{"compound": "NbPtGa", "space_group": "F-43m", "method": "vdW-DF3-opt1", "frequency of the lowest Γ-point optical mode (negative values denote imaginary frequencies) [cm-1]": 186.8}
{"compound": "Sr2CAs2ClBr", "space_group": "Cm", "system": "-0.5% uniaxial strain along [010]", "method": "SevenNet-0+D3(BJ) (machine-learned potential)", "remark": "doubtful: it relaxed to a cell whose proportions differ from the given one's by over 8%; without LO-TO splitting", "maximum zone-center phonon frequency (no LO-TO splitting) [cm-1]": 1057}
{"compound": "SrLaS2F", "space_group": "P4/nmm", "method": "r²SCAN", "formation enthalpy [eV atom⁻¹]": -2.96}
{"compound": "Sn3S2Se4", "space_group": "P-3m1", "system": "+4.5% biaxial strain in the (0001) plane", "method": "DFT-LDA", "remark": "doubtful: it relaxed to a cell whose proportions differ from the given one's by over 8%", "frequency of the lowest Γ-point optical mode (negative values denote imaginary frequencies) [cm-1]": 25.57}